DFT results

[PBEsol ΔSCF on r²SCAN+rVV10 geometries] amorphous InGaZnO4 with 6.9 OH per nm², surface Zn atom (bonded to 4 O; 1.0 Å below the adsorbate-free surface's top heavy atom; one of 2 alike) beside intact adsorbed SiF4, coverage 0.86 per nm² (remark: its lab check passed, but had no case like this; one small patch, and a learned potential made the glass; the surface is metastable, as it has a lower form; its calibration, in a metal, may not carry over; a bond of the surface opens): core-level Zn 2p3/2 binding energy (from the vacuum level of the adsorbate-free surface, calibrated to one measured line) = 1026.23 eV